Crystal & Space group & System & Method & Remark & Result \\
\hline
GaNZr$_2$ & R3m & (11$\bar{2}$0) surface plane, 4.8 Å film & HSE06 hybrid DFT & - & work function φ 3.33 eV \\
SSiTe & P2$_1$/c & freestanding sheet, 1 layer & PET-OMAD-S+D3(BJ) (machine-learned potential) & - & cleavage energy 0.42 J m⁻² \\
Cd3PCl3 & Pm & Zn substituting for Cd (site 2 of 3), 1 in 12 & r2SCAN meta-GGA & - & cell parameter a 6.943 Å; unit cell dimension b 4.355 Å; c-axis lattice parameter 6.952 Å; average distance from the impurity site to the 4 nearest atoms 2.366 Å; relative change in mean atomic volume -1.077 % \\
MgS$_3$Se$_3$Zn$_5$ & Cm & neutral Se-site vacancy (site 1 of 3), 36-atom cell, from the pure elements & PET-OMat-S (machine-learned potential) & - & formation enthalpy 3.44 eV \\
ScZn$_2$ & P6$_3$/mmc & (10$\bar{1}$0) surface plane, 4.5 Å film & optPBE-vdW & - & density of states within about 0.2 eV of the Fermi energy 1.167 states/eV per atom \\
B1 zinc oxide & - & O-site Se, 1 in 27 & SevenNet-l3i5 (machine-learned potential) & - & energy of substitution 3.82 eV \\
Al$_2$CrMn & - & (110) thin film, about 10 Å thick, with In for the outermost Al & r2SCAN meta-GGA & doubtful & total magnetic moment per atom 0.02 μB per atom \\
ordered VMoGe$_{1.5}$Si$_{2.5}$ & Amm2 & - & HSE12 & - & density of states within about 0.4 eV of the Fermi energy 0.265 states/eV per atom \\
CO$_5$Ti$_4$ & C2/m & (100) surface plane, 12.2 Å film & r2SCAN meta-GGA & - & mean nearest-neighbour (NN) spacing 1.971 Å; z$_{max}$ − z$_{min}$ of the slab's atomic positions 10.11 Å; shortest interatomic distance 1.902 Å \\
BiScSe$_3$ & P2$_1$/m & (100) surface plane, 13.0 Å film & BEEF-vdW & doubtful: it includes the strain energy of another functional's geometry & surface energy per unit area 0.54 J m⁻² \\
ordered ZrI$_{0.5}$Br$_{2.5}$ & Amm2 & neutral I-site vacancy, 32-atom cell, from the pure elements & PET-OMat-S+D3(BJ) (machine-learned potential) & - & formation enthalpy 3.26 eV \\
Co$_2$Ga$_3$Ti$_3$ & P$\bar{6}$2m & (10$\bar{1}$0) surface plane, 22.8 Å film & vdW-DF3-opt2 & - & theoretical energy band gap 0.00 eV \\